First-principles data

## monoclinic Sr3Al2Si2 (strontium aluminum silicide) (C2/m), Sn dopant on an Al site (Sn_Al), substituted fraction x = 1/10
SevenNet-0 (machine-learned potential) results
substitution energy: -0.33 eV

## rhombohedral Cu2Ti3CrS8 (copper titanium chromium sulfide) (R-3m), N dopant on a S site (N_S) (next to 1 Cu and 3 Ti), substituted fraction x = 1/16
MACE-MPA-0 (machine-learned potential) results
remark: not the ground state
substitution energy: 0.64 eV

## rhombohedral TaMo7 intermetallic (R-3m), W dopant on a Mo site (W_Mo) (site 2 of 4), substituted fraction x = 1/28
GGA-PBEsol results
substitution energy: 0.02 eV

## pyrite-type PdSe2, Mo dopant on a Pd site (Mo_Pd), substituted fraction x = 1/8
r2SCAN+SOC results
remark: doubtful: it includes the strain energy of another functional's geometry
substitution energy: -0.22 eV

## monoclinic CdHg2SSe2 (Cm), As dopant on a S site (As_S), substituted fraction x = 1/6
r²SCAN results
substitution energy: 1.75 eV

## triclinic MgSc3N (magnesium scandium nitride) (P1), O dopant on a N site (O_N) (site 2 of 2), substituted fraction x = 1/6
GGA-PBEsol results
substitution energy: -2.12 eV

## beta-CdC2O4, Ge dopant on a C site (Ge_C), substituted fraction x = 1/8
GGA-PBEsol results
substitution energy: 0.88 eV

## trigonal Pd2Si (palladium silicide) (P31m), Pt dopant on a Pd site (Pt_Pd) (4-fold site), substituted fraction x = 1/18
LDA results
remark: doubtful: it includes the strain energy of another functional's geometry
substitution energy: -0.05 eV

## palmierite-type Ba3Nb2O8 (R-3m), Sb substituting for Nb, 1 in 4
MACE-MPA-0 (machine-learned potential) results
substitution energy: 4.72 eV

## La4InTe3 (I4/mmm), Zn substituting for In, 1 in 4
GGA-PBEsol results
substitution energy: 0.77 eV

## rhombohedral Nb2GaC (niobium gallium carbide) (R-3m), Cd dopant on a Ga site (Cd_Ga), substituted fraction x = 1/7
vdW-DF3-opt2 results
substitution energy: 0.64 eV

## Heusler TiCo2Al (Fm-3m), W substituting for Ti, 1 in 8
r2SCAN+rVV10 results
substitution energy: 1.22 eV